Simulation summary

According to MS2, Cs3SF in Pm-3m has a ΔEf of -1.65 eV/atom. According to PBEsol, TiWSe4 in Cmmm has a ΔEf of -0.54 eV/atom. At the BEEF-vdW level, NbMoB in Cmcm (remark: doubtful: it includes the strain energy of another functional's geometry) shows a ΔEf of -0.53 eV/atom. At the WC level, Co2RhTi in P4/mmm (remark: doubtful: it includes the strain energy of another functional's geometry) shows a ΔEf of -0.38 eV/atom. At the HSE06 level, RhYLiSb in F-43m shows a ΔEf of -1.05 eV/atom. At the r2SCAN+D3(BJ) level, ScSb5Te9 in P3m1 shows a ΔEf of -0.34 eV/atom. According to r2SCAN+D3(BJ), ordered ReSe1.5Te0.5 in P-6m2 (remark: doubtful) has a ΔEf of -0.08 eV/atom. Experiment gives BiI (C2/m) a formation enthalpy of -13.33 kcal/mol, or -0.289 eV/atom (298 K). At the LDA level, β-BiI shows a ΔEf of -0.70 eV/atom. At the MACE-MPA-0 (machine-learned potential) level, Na4RbCsAs2 in Pmm2 shows a ΔEf of -0.37 eV/atom. According to SCAN, LaBaN in P4/nmm (remark: doubtful: it includes the strain energy of another functional's geometry) has a ΔEf of -0.92 eV/atom. At the LAK level, BiLiCa in P4/nmm (remark: doubtful: it includes the strain energy of another functional's geometry) shows a ΔEf of -0.73 eV/atom. At the PBEsol level, Zn2Hg2MgTe5 in C222 (remark: doubtful: it relaxed to a cell whose proportions differ from the given one's by over 8%) shows a ΔEf of -0.36 eV/atom. According to PBEsol, Ga5IrHf in P4/mmm has a ΔEf of -0.43 eV/atom. According to r²SCAN, Al4CoNi in P3m1 has a ΔEf of -0.22 eV/atom. At the r2SCAN+rVV10 level, WHfO4 in P213 (remark: doubtful: it includes the strain energy of another functional's geometry) shows a ΔEf of -2.38 eV/atom. At the rSCAN level, BaK2SiSe4 in I-42m (remark: doubtful: it includes the strain energy of another functional's geometry) shows a ΔEf of -1.33 eV/atom.